BiSb4S8 (F-43m) / r2SCAN+rVV10 / difference in %R between polarizations (λ = 555 nm) 0 points
Y4TaN5 (I4/m) / DFT-r2SCAN / difference in %R between polarizations (λ = 555 nm) 0 points
V3C8O6 (P-31m) / DFT-r2SCAN / difference in %R between polarizations (λ = 555 nm) 8 points
Ca2Th4P5 (R-3m) / DFT-r2SCAN / difference in %R between polarizations (λ = 555 nm) 1 points
Mg6Ti3O5N4 (P-3m1) / DFT-r2SCAN / difference in %R between polarizations (λ = 555 nm) 2 points
Sc4NbN5 (I4/m) / DFT-r2SCAN / difference in %R between polarizations (λ = 555 nm) 1 points
Ge4NbWN8 (Pmma) / DFT-r2SCAN / difference in %R between polarizations (λ = 555 nm) 8 points
Sr2LaY2Se4I2 (P3m1) / r2SCAN+rVV10 / difference in %R between polarizations (λ = 555 nm) 4 points
Ca2Th3P4 (R-3m) / DFT-r2SCAN / difference in %R between polarizations (λ = 555 nm) 3 points
W5O14 (Cmmm) / DFT-r2SCAN / difference in %R between polarizations (λ = 555 nm) 1 points
ordered Au2Ga0.4Al6.6N7 (P3m1) / DFT-r2SCAN / difference in %R between polarizations (λ = 555 nm) 3 points
AlCrZr12N16 (P4/mmm), wavelength: 555, thickness: 200 / DFT-PBEsol / difference in %R between polarizations (λ = 555 nm) 2 points